With r²SCAN, we obtain for YbTiGe (#129) a density of 7.71 g/cm^3, a formation energy with respect to competing phases of 2 meV per atom, an atomization energy per atom of 4.22 eV atom⁻¹ and a N(E_F) of 1.49 per eV per atom. Calculations on CaCoGe (#129) with r²SCAN yield a density of 4.98 g/cm^3, a formation energy with respect to competing phases of 73 meV per atom, an atomization energy per atom of 3.99 eV atom⁻¹ and a N(E_F) of 0.49 per eV per atom. Calculations on Mn₄SiO₄(TeO₃)Br₂ (#11) with r2SCAN+U+rVV10 yield a density of 4.71 g/cm^3 and a formation energy with respect to competing phases of -2 meV per atom. Calculations on PtGeTe2Br2 (P3m1) with r2SCAN+rVV10 yield a density of 6.62 g/cm^3, a formation energy with respect to competing phases of 47 meV per atom and an atomization energy per atom of 3.49 eV atom⁻¹. With r²SCAN, we obtain for La₄Mn₂Si₂H₇ (#99) a density of 5.30 g/cm^3, a formation energy with respect to competing phases of 9 meV per atom, an atomization energy per atom of 3.89 eV atom⁻¹ and a N(E_F) of 0.23 per eV per atom. Calculations on Cu2Sb-type MnZnSb with GGA-PBE yield a density of 7.59 g/cm^3, a formation energy with respect to competing phases of 22 meV per atom, an atomization energy per atom of 2.58 eV atom⁻¹ and a N(E_F) of 0.52 per eV per atom. Experiment gives it a density of 7.11 g/cm³ (ZrSiSe type, refined occupancies Mn 0.889, Zn 0.942, X-ray diffraction). Calculations on FeNb₂S₆ (#193) with r2SCAN+rVV10 yield a density of 4.32 g/cm^3, a formation energy with respect to competing phases of 65 meV per atom and an atomization energy per atom of 5.05 eV atom⁻¹. With GGA-PBE, we obtain for Ca4N5 (Pbam) a density of 2.82 g/cm^3, a formation energy with respect to competing phases of 0 meV per atom, an atomization energy per atom of 4.40 eV atom⁻¹ and a N(E_F) of 0.47 per eV per atom. With r2SCAN+rVV10, we obtain for Cs₅AuSe₃ (#66) a density of 4.49 g/cm^3 and an atomization energy per atom of 2.85 eV atom⁻¹. Calculations on Sm₃Hg₅ (#63) with GGA-PBEsol yield a density of 12.26 g/cm^3 and a N(E_F) of 0.65 per eV per atom. Calculations on Li₉U₂S₈ (#166) with r²SCAN yield a density of 3.67 g/cm^3, a formation energy with respect to competing phases of 53 meV per atom, an atomization energy per atom of 4.14 eV atom⁻¹ and a N(E_F) of 0.30 per eV per atom. Calculations on barium calcium carbonate (BaCa(CO₃)₂) (#160) with r2SCAN+rVV10 yield a density of 3.79 g/cm^3, a formation energy with respect to competing phases of 60 meV per atom and an atomization energy per atom of 6.13 eV atom⁻¹. In the lab, BaCa(CO3)2 (barytocalcite, P21/m) shows a density of 3.7 g/cm³. With GGA-PBE, we obtain for ZrTa₃Nb₂N₃ (#8) a density of 11.48 g/cm^3, a formation energy with respect to competing phases of 13 meV per atom, an atomization energy per atom of 7.70 eV atom⁻¹ and a N(E_F) of 0.33 per eV per atom. Calculations on La₂MoO₆ (#15) with r²SCAN yield a density of 6.40 g/cm^3, a formation energy with respect to competing phases of 214 meV per atom and an atomization energy per atom of 6.36 eV atom⁻¹. With GGA-PBE, we obtain for NaBa2IO6 (Fm-3m) a density of 5.75 g/cm^3, a formation energy with respect to competing phases of -57 meV per atom and an atomization energy per atom of 4.27 eV atom⁻¹. Calculations on Fr₂CsYBr₆ (#225) with r2SCAN+rVV10 yield a density of 4.21 g/cm^3 and a formation energy with respect to competing phases of 75 meV per atom. Calculations on Nb₃C₂ (#166) (non-spin-polarized) with GGA-PBE yield a density of 7.72 g/cm^3, an atomization energy per atom of 7.89 eV atom⁻¹ and a N(E_F) of 0.37 per eV per atom. With r²SCAN, we obtain for YHfRhAs₂ (#160) a density of 8.19 g/cm^3, a formation energy with respect to competing phases of 126 meV per atom and an atomization energy per atom of 5.58 eV atom⁻¹. Calculations on BaLaAlTiO₆ (#160) with r²SCAN yield a density of 6.27 g/cm^3, a formation energy with respect to competing phases of 31 meV per atom and an atomization energy per atom of 6.61 eV atom⁻¹. With r²SCAN, we obtain for Cs2NaAlP2 (Ibam) a density of 3.57 g/cm^3, a formation energy with respect to competing phases of -64 meV per atom and an atomization energy per atom of 2.83 eV atom⁻¹. Calculations on tungsten oxytetrafluoride (WOF₄) (#79) with r2SCAN+rVV10 yield a density of 5.80 g/cm^3, a formation energy with respect to competing phases of -19 meV per atom and an atomization energy per atom of 5.28 eV atom⁻¹. Measurements on WOF4 (monoclinic, C2/m) find a density of 5.07 g/cm³. Calculations on zinc-blende beryllium telluride with r²SCAN yield a density of 5.01 g/cm^3, a formation energy with respect to competing phases of -465 meV per atom and an atomization energy per atom of 3.50 eV atom⁻¹. When it is measured, the density is 5.09 g/cm³ and the cohesive energy is 661 kJ/mol, or 3.43 eV per atom (heats of formation). Calculations on RbAuSeS (#26) with r2SCAN+rVV10 yield a density of 5.98 g/cm^3 and an atomization energy per atom of 3.30 eV atom⁻¹. Calculations on GeSbH4Cl3 (R3m) with r2SCAN+D4 yield a density of 2.36 g/cm^3 and a formation energy with respect to competing phases of 93 meV per atom.